Computed values

compound, space group, case, theory, remark, result
YFePdSi2, I-4m2, "(100) surface, 11.8 Å film", DFT (LDA), -, calculated band gap 0.00 eV
BaGeAs2, I-42d, "(110) surface, 7.9 Å thick film", DFT (r2SCAN), -, calculated smallest direct gap 1.282 eV
ordered HfSe1.5Te0.5, P3m1, -, DFT (r2SCAN), -, electronic DOS in a window of about ±0.4 eV centered on the Fermi energy 0.165 states/eV per atom
Cu5NiAl6, P2/m, -, vdW-DF-C09, -, calculated band gap 0.00 eV
Sr2Cu2SSeF2, P4mm, "Cu-site Mg, 1 out of 8", DFT-PBEsol, -, substitution energy E_sub 0.31 eV
Au5Ag4In3, Cm, "neutral In vacancy (next to 3 Ag, 5 Au and 4 In), 36-atom cell, from the pure elements", r2SCAN+SOC, doubtful: it includes the strain energy of another functional's geometry, formation energy 0.67 eV
TaMoS4, Amm2, -, MGGAC, -, electronic DOS in a window of about ±0.4 eV centered on the Fermi energy 0.336 states/eV per atom
IrPtNi4Al6, P1, "Ge substituting for Al (site 4 of 6), 1 in 18", DFT (r2SCAN), -, "a-axis lattice constant 2.921 Å; length of lattice vector b 6.535 Å; c lattice constant 8.278 Å; ⟨d_NN⟩ (dopant site, 13-fold coordination) 2.687 Å; relative change in volume per atom 0.238 %"
RuCo2PtAl4, Cmmm, "neutral Al on the Ru site, supercell size: 32 atoms", DFT (r2SCAN), -, mean outward displacement of first-shell atoms from the defect site 0.095 Å; maximum host-atom displacement 0.097 Å
ordered Cd0.5Zn0.5O, I-42d, "Zn-site Cu, 1 out of 8", DFT-PBEsol, -, total magnetization of the cell 1.074 Bohr magnetons; maximum local spin moment 0.588 Bohr magnetons
La2FePdO6, R-3, "(11-20) surface, 11.3 Å thick film", HISS, not the ground state; doubtful, calculated band gap 0.63 eV
B4C2SeS, I-4, -, DD-r2SCANH, -, calculated band gap 2.00 eV
Y3Zn2Al3, Cmcm, "neutral vacant Y site (next to 5 Al, 6 Y and 4 Zn), supercell size: 48 atoms", hybrid DFT (HSE06), -, electronic DOS in a window of about ±0.4 eV centered on the Fermi energy 0.470 states/eV per atom
ordered Hg0.6Zn0.4Se0.2Te0.8, Imm2, "(010) surface, 4.4 Å thick film", DFT (LDA), -, calculated band gap 1.23 eV
ordered W0.375Mo0.625, Im-3m, -, optB88-vdW, -, electronic DOS in a window of about ±0.4 eV centered on the Fermi energy 0.614 states/eV per atom
AgMnInTe3, P1, "neutral Ag on the Mn site, 36-atom cell, μ_i = μ_i(pure element)", DFT-PBEsol, -, formation energy 0.04 eV
HfTi2Fe3IrRh2Ga3, Cm, -, DFT (r2SCAN), -, formation energy from the elements -0.57 eV/atom
ordered MoS1.5Se0.5, R3m, "Se-site P (site 1 of 2), 1 out of 6", DFT (r2SCAN), doubtful: it includes the strain energy of another functional's geometry, substitution energy E_sub 1.37 eV
CsTl2NbTe4, I-42m, "(001) surface, 9.0 Å thick film", hybrid DFT (HSE06), -, calculated smallest direct gap 2.480 eV
GaNbO4, Pnc2, "(010) surface, 9.3 Å thick film", hybrid DFT (HSE06), -, CBM depth below vacuum 5.03 eV
TiIrRhGa, I-4m2, "Ti-site W, 1 out of 8", DFT-PBEsol, -, "a-axis lattice constant 4.028 Å; c lattice constant 6.920 Å; ⟨d_NN⟩ (dopant site, 12-fold coordination) 2.718 Å; relative change in volume per atom 0.395 %"
TaVW4, P4/mmm, "neutral Ta on the vanadium site, supercell size: 24 atoms", MVS, -, electronic DOS in a window of about ±0.4 eV centered on the Fermi energy 0.491 states/eV per atom
ZrV4Ru5, P4/mmm, -, r2SCAN+D3(BJ), -, calculated band gap 0.00 eV
GeSi3C3Sn, Amm2, "(010) surface, 13.8 Å thick film", hybrid DFT (HSE06), -, WF 4.93 eV